| Compound | System | Method | Remark | Transition-state Hf–N distance (reacting atoms) [Å] | Transition-state Hf–Cu distance (reacting atoms) [Å] | Transition-state N–Cu distance (reacting atoms) [Å] |
|---|---|---|---|---|---|---|
| clean (111) surface of copper | reaction HfCp(NMe2)3 → Hf(C5H5)(NMe2)2* + NMe2* (HfCp(NMe2)3 = (cyclopentadienyl)tris(dimethylamido)hafnium) at a full inhibitor layer of butyl(dimethylamino)dimethylsilane (bound by SiMe2(nBu)(NMe2) → SiC8H20N* + ½ H2; 1.3 per nm²), slab cell with a surface area of 1.48 nm² | r2SCAN+rVV10 | the inhibitors move aside, over an unknown barrier | 3.01 | 3.12 | 2.36 |